First-principles data

Within r²SCAN, Al2Ti4CO (space group P-3m1) is found to have a defect-free London length λL of 82 nm, a ξ0 (clean limit, r2SCAN + any SOC correction) of 1551 nm, an electron–phonon coupling constant times mean square phonon energy (r2SCAN, including any spin–orbit correction) of 414 meV² and an ω_log (r2SCAN, with any SOC correction) of 27.6 meV.